Computed values

## LaNiPt2 (R-3m)
r2SCAN meta-GGA results
net spin moment with SOC: 0.43 μB per formula unit

## Ca2InSi2 (Cmmm)
r2SCAN meta-GGA results
remark: metallic, and in good metals electrons carry most of the heat
B/G ratio: 1.44
longitudinal sound velocity: 5.19 km s⁻¹
transverse wave speed c_T: 3.11 km s⁻¹
average speed of sound: 3.44 km s⁻¹
Debye temperature θ_D: 355 K
minimum phonon thermal conductivity: 0.76 W/m·K

## Au2Ga3Pd (Pmc2_1)
r2SCAN meta-GGA results
interband ε_2 at 0.5 eV: 86
interband ε_2 at 0.75 eV: 61
interband ε_2 at 1 eV: 44
interband ε_2 at 1.25 eV: 37
interband ε_2 at 1.5 eV: 32
interband ε_2 at 2 eV: 29

## RuRh (P-3m1)
r2SCAN meta-GGA results
(ρλ)_max (worst transport axis): 7.77 ×10⁻¹⁶ Ω m²

## Au3InSr2Zn4 (P-4m2)
r2SCAN meta-GGA results
unscreened plasma frequency: 5.16 eV
root-mean-square Fermi velocity: 6.77 ×10⁵ m/s
product of electrical resistivity ρ and carrier mean free path λ: 13.8 ×10⁻¹⁶ Ω m²
minimum plasma energy ħω_p: 3.27 eV
ħω_p (max): 5.88 eV
ρλ along the most favorable axis: 10.6 ×10⁻¹⁶ Ω m²

## SrZnCoF6 (P-31c)
r2SCAN+U results
n-type DOS effective mass: 6.7 m0
conduction band effective density of states N_c at room temperature: 4.4e+20 cm^-3
separation between the lowest conduction band and the next one of the same spin: 0.00 eV
energy of the opposite-spin conduction band minimum above the CBM: 0.19 eV
density of states effective mass of holes: 27 m0
effective valence band density of states (300 K): 3.5e+21 cm^-3

## Ba2La2O5 (Pnma)
r2SCAN meta-GGA results
C44: 30.5 GPa
C55: 20.9 GPa
C66: 24.3 GPa

## FeNi2 (C2/m)
r2SCAN meta-GGA results
mean net atomic charge of Fe from Bader analysis: 0.35 e
mean net atomic charge of Ni from Bader analysis: -0.17 e

## LaPd2Rh3 (P6/mmm)
r2SCAN meta-GGA results
unscreened plasma frequency: 4.62 eV
root-mean-square Fermi velocity: 4.27 ×10⁵ m/s
product of electrical resistivity ρ and carrier mean free path λ: 10.7 ×10⁻¹⁶ Ω m²
minimum plasma energy ħω_p: 4.23 eV
ħω_p (max): 4.81 eV
ρλ along the most favorable axis: 10.5 ×10⁻¹⁶ Ω m²

## Ac3Cs4PrS8 (R-3m)
r2SCAN+rVV10 results
shortest Pr–S distance: 2.92 Å
shortest Ac–S distance: 2.99 Å
shortest Cs–S distance: 3.53 Å

## BaBi2Se4 (Cmcm)
r2SCAN+rVV10 results
electron effective mass along [100]: 0.13 m0
effective mass of electrons along the crystallographic b axis: 0.28 m0
c-axis electron effective mass: 0.70 m0

## IrVZr (Amm2)
r2SCAN meta-GGA results
N(E_F) including spin-orbit coupling: 0.64 per eV per atom
E_coh with spin-orbit coupling: 6.21 eV per atom

## BrF3K2Pd (Amm2)
r2SCAN shifted to the HSE06 gap results
a-axis refractive index at 589 nm: 1.63
n (E ∥ b, λ = 589 nm): 1.71
refractive index at 589 nm for light polarized along c: 1.88

## Cl6NaRuTl (C2)
r2SCAN+rVV10 results
shortest Ru–Cl distance: 2.31 Å
shortest Na–Cl distance: 2.71 Å
shortest Tl–Cl distance: 3.08 Å

## Al2SrTe4 (I422)
r2SCAN+rVV10 results
unsigned quadrupole coupling constant (QCC) of Al: 1.46 MHz
highest Al NQR frequency: 0.433 MHz
V_zz(Te): -24.6 ×10²¹ V/m²
EFG asymmetry (Te): 0.42

## Al3Sc2Zn3 (Pmmm)
r2SCAN meta-GGA results
scandium 3d occupation number per atom: 2.3
band center ε_3d − E_F of occupied Sc states: -1.59 eV
zinc 3d occupation number per atom: 9.9
band center ε_3d − E_F of occupied Zn states: -7.25 eV
aluminum 3p occupation number per atom: 2.6
band center ε_3p − E_F of occupied Al states: -2.99 eV

## C2Sc2V (C2/c)
r2SCAN meta-GGA results
average interband contribution to Im(ε) in the 800–2500 nm range: 24

## Bi2La4SbTe (P2/m)
r2SCAN+rVV10 results
average interband contribution to Im(ε) in the 800–2500 nm range: 1.9

## C14H12F2N2O3 (P-1)
r2SCAN+rVV10 results
avg. Bader vol. (C): 10.0 Å3
avg. Bader vol. (H): 5.2 Å3
avg. Bader vol. (O): 17.1 Å3
avg. Bader vol. (N): 13.0 Å3
avg. Bader vol. (F): 15.2 Å3

## HfNiPdPt (Pmmm)
r2SCAN meta-GGA results
N(E_F) including spin-orbit coupling: 0.10 per eV per atom

## Ag2Al2CaMg (P-3m1)
r2SCAN meta-GGA results
interband ε_2 at 0.5 eV: 34
interband ε_2 at 0.75 eV: 25
interband ε_2 at 1 eV: 17
interband ε_2 at 1.25 eV: 15
interband ε_2 at 1.5 eV: 18
interband ε_2 at 2 eV: 14

## RbNaRu2O8 (P2/c)
r2SCAN meta-GGA results
VB1–VB2 splitting in the spin channel of the VBM: 0.00 eV

## Au8MgZn2 (C2/m)
r2SCAN meta-GGA results
unscreened plasma frequency: 6.56 eV
root-mean-square Fermi velocity: 10.9 ×10⁵ m/s
product of electrical resistivity ρ and carrier mean free path λ: 13.1 ×10⁻¹⁶ Ω m²
minimum plasma energy ħω_p: 6.14 eV
ħω_p (max): 7.02 eV
ρλ along the most favorable axis: 11.8 ×10⁻¹⁶ Ω m²

## silver chromium diselenide (AgCrSe2) (R-3m)
r2SCAN meta-GGA results
valence-band hole effective mass within the ab plane: 0.40 m0
hole effective mass along c: 0.94 m0